Calculations on I2 O8 Pu1 [P2_1/c, no. 14] with r2SCAN+rVV10 yield a saturation magnetization of 0.14 T.

Calculations on Ni1 Rh3 [I4/mmm, no. 139] with DFT (r2SCAN) yield a saturation magnetization of 0.39 T and a degree of spin polarisation at the Fermi energy of -33 %.

With DFT (r2SCAN), we obtain for Al2 Cu4 Fe1 Zn1 [P4/mmm, no. 123] a saturation magnetization of 0.33 T and a degree of spin polarisation at the Fermi energy of 4 %.

Calculations on Bi2 Ti7 [P-62m, no. 189] with DFT (r2SCAN) yield a saturation magnetization of 0.003 T and a degree of spin polarisation at the Fermi energy of 6 %.